Computed values

At the G0W0@ωB97X-D3(BJ)//ωB97X-D3(BJ) level, gaseous SiCl3(OMe) (name: trichloro(methoxy)silane) shows a binding energy of occupied level 7, counted from the highest, with levels of like energy grouped of 13.3 eV, a binding energy of occupied level 8, counted from the highest, with levels of like energy grouped of 14.8 eV, a binding energy of occupied level 9, counted from the highest, with levels of like energy grouped of 16.4 eV, a binding energy of occupied level 10, counted from the highest, with levels of like energy grouped of 16.5 eV, a binding energy of occupied level 11, counted from the highest, with levels of like energy grouped of 16.6 eV and a binding energy of occupied level 12, counted from the highest, with levels of like energy grouped of 18.5 eV.
According to LAK on r2SCAN geometries, a Zn atom (bonded to 4 O; 3.07 Å from the defect) at an O vacancy with one H 2.2 Å away (charge -1; as H on metal; the missing O was bonded to 2 Ga and 1 Zn; the metals nearest to the vacant site are Ga at 1.6 Å, Zn at 1.7 Å, Ga at 2.7 Å, Zn at 3.1 Å and Zn at 3.2 Å) in amorphous In-Ga-Zn oxide (In:Ga:Zn = 1:1:2) (remark: such values missed their lab check; a learned potential made the glass; metals trap two of the electrons, and in HSE06 such forms are almost never as stable as charge +1; includes a lasting rearrangement of the glass) has a ⁶⁷Zn NQCC (C_Q) of -21.2 MHz.